{"formula": "La6Ru3Te", "sg": "P21/m", "xc": "r²SCAN", "electric field gradient V_zz at Te [×10²¹ V/m²]": -2.74, "quadrupole asymmetry parameter for tellurium": 0.04}
{"formula": "Pt1 Se2 Te3 Y6", "sg": "C2/m", "xc": "r2SCAN+rVV10", "electric field gradient V_zz at Se [×10²¹ V/m²]": -0.73, "quadrupole asymmetry parameter for selenium": 0.50}
{"formula": "O6 Pt1 Sr1 Y2", "sg": "P21/c", "xc": "r²SCAN", "electric field gradient V_zz at Sr [×10²¹ V/m²]": -15.1, "quadrupole asymmetry parameter for strontium": 0.52, "magnitude of the Sr quadrupole coupling constant [MHz]": 111, "maximum strontium nuclear quadrupole resonance (NQR) frequency [MHz]": 18.1, "electric field gradient V_zz at Y [×10²¹ V/m²]": -9.96, "quadrupole asymmetry parameter for yttrium": 0.78}
{"formula": "orthorhombic perovskite calcium iridate", "xc": "r²SCAN", "electric field gradient V_zz at Ca [×10²¹ V/m²]": -2.57, "quadrupole asymmetry parameter for calcium": 0.12, "magnitude of the Ca quadrupole coupling constant [MHz]": 2.54, "maximum calcium nuclear quadrupole resonance (NQR) frequency [MHz]": 0.542}